Simulation summary

MnAs2O6 (space group P-31m), under uniaxial strain of -0.8% in the [11-20] direction; PBE (remark: doubtful); computed electronic band gap 0.5 eV
LiAu2SbI6 (space group P4/m); PBE; computed electronic band gap 0.2 eV
zinc blende AlP, under uniaxial strain of -1.5% in the [110] direction; HSEsol; computed electronic band gap 2.1 eV [observed: unstrained AlP (zincblende, F-43m): band gap = 2.42 eV (300 K, indirect)]
K4PbCTe (space group R3m), in the unit cell of K4PbCSe; HSE06@PBE; computed electronic band gap 1.4 eV
YSc2InN4 (space group P4mm), at 5 GPa; GW (G₀W₀@PBE); computed electronic band gap 1.1 eV
LaGe2TaO8 (space group I-4m2), in the unit cell of LaSi2TaO8; revPBE; computed electronic band gap 3.4 eV
WTeMoO9 (space group P3m1); PBEsol; computed electronic band gap 1.3 eV
GaTaCGe (space group P3m1), 1.5 GPa; PBE+rVV10L; computed electronic band gap 0.0 eV